DFT results

Q: What does PBE0-D3(BJ)//ωB97X-D3(BJ) give for dissociative electron attachment to gas-phase MoCl₂(NH₂) yielding MoCl(NH₂)⁻ + Cl (remark: not checked against measurements; a ground state's spin is unsure)?
A: The reaction threshold energy from thermochemistry at 0 K is 3.05 eV.

Q: What does r²SCAN+rVV10 give for the reaction O-GaMe2* + H2O → O-GaMe(OH)* + CH4 (co-reactant's ligand exchange; following O-H* + GaMe3 → O-GaMe2* + CH4; the grafted Ga is bonded to one O and one OH of the surface) on hydroxylated beta-Ga₂O₃ (010) surface with 5.8 terminal and 5.8 bridging OH groups per square nanometre (1.37 nm² cell)?
A: The ZPE(TS) − ZPE(adsorbed state) is -0.13 eV, the ZPE(TS) − ZPE(separated reactants) is 0.00 eV, the zero-point correction to E_ads before reaction is 0.13 eV and the change in zero-point energy from the separated reactants to the separated products is 0.03 eV.

Task: estimate the r²SCAN+rVV10 result for Al-substituted rutile TiO₂ (16-f.u. supercell, 2 Al_Ti, 1 oxygen vacancy) (lowest arrangement found, (110) film at +1% biaxial strain, space group Cm) (remark: not checked against measurements; the rutile cell can't hold a distortion that may lower it; for one orientation of the dopants).
Answer: effective coordination number of Ti 5.5, largest deviation of Ti from its ideal lattice site 0.38 Å and largest deviation of O from its ideal lattice site 0.18 Å

Q: What does r²SCAN+rVV10 give for HfO₂:Er (6.25 cat%) in the monoclinic P21/c phase with compensating V_O on 1.56% of sites (clamped to the polar phase's (111) plane at -2% biaxial strain, in its own lowest orientation, one quasi-random Hf30Er2O63 cell) (remark: the monoclinic phase is strongly distorted)?
A: The mass density ρ is 10.138 g cm⁻³ and the effective frequency of the polar phonons is 300 cm-1.

Task: estimate the scalar-relativistic ωB97M-V result for a two-atom system of uncharged Ag and Re in free space (lowest electronic state found, spin-unrestricted) (remark: unlike r2SCAN's).
Answer: net unpaired electron count at an internuclear distance of 0.5 Å 0.00, net unpaired electron count at an internuclear distance of 1.4 Å 2, net unpaired electron count at an internuclear distance of 1.8 Å 4, net unpaired electron count at an internuclear distance of 2.2 Å 4 and net unpaired electron count at an internuclear distance of 2.4 Å 4

Task: estimate the ωB97M-V/SMD//B3LYP-D4 result for the aqueous cleavage of the Si-O bond of Si(OH)3-OAs(OH)2 (a cluster model of arsenic-doped oxide) by water (helped by H3PO4) (3 further explicit waters, etchant at 1 mol/L, associative path) (remark: this method missed its lab check).
Answer: ΔG(separated reactants → reactant complex) at 25 °C 27.7 kJ mol⁻¹, Gibbs free energy at 25 °C of adduct intermediate Int1 referenced to the infinitely separated reactants 57.2 kJ mol⁻¹, Gibbs energy ΔG of transition state 2 (transfer of hydrogen) relative to the infinitely separated reactants at 25 °C 73.2 kJ mol⁻¹, ΔG(separated reactants → adduct Int2) at 25 °C 71.2 kJ mol⁻¹, Gibbs free energy of the third transition state (Si–O cleavage with 2 H transfers) relative to the separated reactants at 25 °C 73.6 kJ mol⁻¹ and G(product complex) − G(separated reactants) at 25 °C 26.2 kJ mol⁻¹

Q: What does rev-vdW-DF2 give for the band of the bend of SiH bonded to Ge (mixed with the bend of SiH bonded to three Si; one mode per cell) at the reacting site after the step SiH3* → SiH* + H2(g) (at two bonded surface atoms (Ge-SiH3 and Ge-H)) on Si(110) with adsorbed H covering the rest of the surface (1.3 nm² cell) (remark: not checked against measurements; the product may have lower forms)?
A: The IR intensity per cell from the dynamic dipole normal to the surface is 2.8 km/mol.

Task: estimate the r²SCAN on r²SCAN+rVV10 geometries result for an F atom (bonded to 2 Zr of the surface) of reacted F2 (split into 2 × F (on Zr)) on bare monoclinic ZrO2(-111) (coverage 0.75 per nm²) (remark: other products may be lower).
Answer: F Bader charge (ground state) -0.78 e, final-state Bader charge of F, including the core-hole charge -0.02 e and extra electrons in the adsorbate's Bader volumes with the core hole relative to the ground state (overestimate of charge transfer) 0.25

Task: estimate the r²SCAN + T-matrix and Boltzmann transport result for the Se_As defect in cubic BAs (space group F4̄3m) (charge +1, no free-carrier scattering) (remark: this method missed its lab check on dopants that give free carriers).
Answer: lattice thermal conductivity at 300 K for a defect concentration of 1 × 10¹⁷ cm⁻³ 1450 W/m·K, lattice thermal conductivity κL (300 K, 1e18 defects/cm³) 1430 W/m·K, κ_lat(300 K) at a defect concentration of 1×10¹⁹ cm⁻³ 1280 W/m·K, lattice thermal conductivity at 300 K for a defect concentration of 1 × 10²⁰ cm⁻³ 704 W/m·K and lattice thermal conductivity (LTC) with 1 × 10^21 defects/cm^3 at T = 300 K 231 W/m·K

Q: What does harmonic transition-state theory on optB88-vdW//rev-vdW-DF2 give for the surface reaction CH₂CHCCH_ads → CHCHCCH_ads + H_ads on single-crystal Cu(111) (remark: the same calculation in rev-vdW-DF2 missed its lab check on barriers)?
A: The log₁₀ of the forward rate constant kf (s⁻¹) at 200 °C is -0.7, the log₁₀ of the forward rate constant kf (s⁻¹) at 300 °C is 1.6, the log₁₀ of the forward rate constant kf (s⁻¹) at 400 °C is 3.3, the log10(k_rev/s⁻¹) at 300 °C, per site at unit coverages is 7.3 and the log10 of the reaction probability per gas-surface collision at 300 °C is -4.7.

Task: estimate the RPA@PBEsol//r²SCAN+rVV10 result for SiH₄/hydroxylated anatase TiO₂(001), terminal OH density 4.7 nm⁻² (coverage 0.78 per nm², intact) (remark: not checked against measurements; the real surface's reconstruction is left out).
Answer: Ead (negative values indicate attraction to the surface) -0.20 eV

Task: estimate the r2SCAN result for the antiphase boundary on (110) in ZnS (space group F-43m) (after sliding sideways from the ideal structure, repeated every 30 Å) (remark: not checked against measurements).
Answer: calculated band gap reduction 1.648 eV, ΔEv relative to the perfect crystal 1.154 eV and CBM shift relative to the perfect crystal -0.494 eV

Q: What does PBEsol on r²SCAN+rVV10 geometries give for a freestanding (001)-oriented HfO₂ thin film 8 cation layers thick, cut from the ferroelectric orthorhombic Pca2_1 phase (polar axis c, in-plane lattice relaxed, with areas as cut, bare, faces named by its polarization as cut) (remark: not checked against measurements; the film left that phase as it relaxed, and what it became depends on the search)?
A: The surface excess energy per unit area relative to the parent crystal, averaged over both sides is 1.285 J m-2, the energy above the bulk monoclinic (P21/c) polymorph is 322.7 meV per cation and the vacuum level of the positively polarized surface relative to the negatively polarized surface is 0.00 eV.

Q: What does ωB97M-V//ωB97X-D3(BJ) give for the gas-phase dissociative ionization e⁻ + SnCl3(NMe2) → SnCl2(NMe2)⁺ + Cl + 2 e⁻ (remark: not checked against measurements)?
A: The reaction threshold energy from thermochemistry at 0 K is 11.28 eV.

Task: estimate the transition-state theory on r²SCAN+rVV10 result for the reaction [C5H6O2]H* + Hf(NMe2)4 → [C5H6O2]Hf(NMe2)3* + HNMe2 (Hf(NMe2)4 = tetrakis(dimethylamido)hafnium) at a full inhibitor layer of acetylacetone (enol) (bound by Hacac → C5H7O2* + ½ H2; 2.5 per nm²), less one molecule per cell, on Ru(0001) (clean surface) (1.57 nm² cell, gas at 10 Pa) (remark: not checked against measurements; a higher saddle may lie on the way; an unconfirmed saddle; the separated products may be too high; with estimated vibrations).
Answer: log10 of the site-normalised net rate (s⁻¹) at 150 °C, parallel reactions not considered 3.7, log10 of the site-normalised net rate (s⁻¹) at 250 °C, parallel reactions not considered 1.8 and log10 of the site-normalised net rate (s⁻¹) at 350 °C, parallel reactions not considered 0.5

Q: What does ωB97X-D3(BJ) give for gaseous Ge2H6 (name: digermane)?
A: The Hirshfeld charge at the Ge center is 0.17 e, the Hirshfeld charge q per single-atom H ligand on the central Ge is -0.06 e and the Hirshfeld charge on the germyl ligand is 0.00 e.

Q: What does r²SCAN + harmonic transition-state theory give for a Si dangling bond (backed by three Si, a centre of the Pb family) near the interface of Si₄O₅N₂/Si(001) interface (0.9 Å into the Si from interface 1, total charge 0, reaction: Si-H + HF → Si-F + H2) (remark: one path at one site in one model; the reactants have a lower arrangement; only H's modes are counted; no tunnelling; not checked against measurements)?
A: The hydrogen/deuterium rate ratio of the forward reaction at 125 °C is 2.0 and the hydrogen/deuterium rate ratio of the forward reaction at 400 °C is 1.6.

Task: estimate the rev-vdW-DF2 result for MoCp(CO)2 adsorbed on Mo(110).
Answer: shortest Mo_ads–Mo_surf distance 2.60 Å, shortest interfacial C–Mo bond, adsorbate C to surface Mo 2.15 Å, shortest interfacial O–Mo bond, adsorbate O to surface Mo 2.14 Å, largest Mo-C bond length inside the adsorbate 2.37 Å, C–C bond length in the adsorbate 1.43 Å and C–O bond distance in the adsorbate 1.36 Å

Task: estimate the r2SCAN result for the B_Si–Hᵢ center in quartz (SiO₂) (space group P3₂21) (charge 0, C1 symmetry, atom: the defect's H, with 1 O as neighbours).
Answer: Einstein frequency along the stiffest axis (all other atoms fixed) 3610 cm-1, middle principal Einstein frequency of the atom with the rest of the lattice held fixed 931 cm-1 and Einstein wavenumber along the softest principal axis (all other atoms fixed) 388 cm-1

Q: What does rev-vdW-DF2 on r²SCAN+rVV10 geometries give for isolated V atom on a suspended pristine GaSe monolayer (remark: not checked against measurements; a trap on the path costs more to leave; the highest hop lies on one face, not in the crossing)?
A: The permeation barrier across the sheet, referenced to the landing site is 0.07 eV.

Q: What does HSE06 (partly with r²SCAN force constants) + T-matrix and Boltzmann transport give for the As_Ge defect in diamond-cubic Ge (space group Fd3̄m) (charge +1, no free-carrier scattering) (remark: the same calculation in r2SCAN missed its lab check on dopants that give free carriers)?
A: The lattice thermal conductivity at 300 K for a defect concentration of 1 × 10¹⁷ cm⁻³ is 66.5 W/m·K, the lattice thermal conductivity κL (300 K, 1e18 defects/cm³) is 66.5 W/m·K, the κ_lat(300 K) at a defect concentration of 1×10¹⁹ cm⁻³ is 66.2 W/m·K, the lattice thermal conductivity at 300 K for a defect concentration of 1 × 10²⁰ cm⁻³ is 63.8 W/m·K and the lattice thermal conductivity (LTC) with 1 × 10^21 defects/cm^3 at T = 300 K is 52.5 W/m·K.

Q: What does a collision-limit estimate on PBE0-D3(BJ) give for the gas-phase reaction La(iBu)Cl2 → LaCl2 + iBu (remark: not checked against measurements)?
A: The log10 of the upper limit to the high-pressure-limit rate constant (s⁻¹) at 200 °C is -10.6, the log10 of the upper limit to the high-pressure-limit rate constant (s⁻¹) at 300 °C is -5.3 and the log10 of the upper limit to the high-pressure-limit rate constant (s⁻¹) at 400 °C is -1.6.

Q: What does ωB97M-V//ωB97X-D3(BJ) give for the gas-phase negative-ion formation process CrCl + e⁻ → Cl + Cr⁻ (remark: not checked against measurements)?
A: The reaction threshold energy from thermochemistry at 0 K is 3.36 eV.

Q: What does optB88-vdW//rev-vdW-DF2 give for the step in which adsorbed CH₃CCH and adsorbed O react to give adsorbed CH₂CCH and adsorbed OH on W(110) (remark: not checked against measurements)?
A: The surface reaction energy ΔE, each adsorbate in its own cell is 1.42 eV.